Simulation summary

Interstitial O next to interstitial O in InGaZnO4 (P2/m) (Ga and Zn ordered in rows, charge -2, on the O site with 2 Ga at 1.89 to 1.90 Å and 2 Zn at 1.99 to 2.34 Å, atom: Ga with 6 O at 1.85 to 2.25 Å, 1.9 Å from the defect) was studied in HSE06 ΔSCF on r2SCAN geometries (remark: such values missed their lab check, which had only other elements), where its Ga 2p core-level shift relative to the perfect crystal equals -1.39 eV.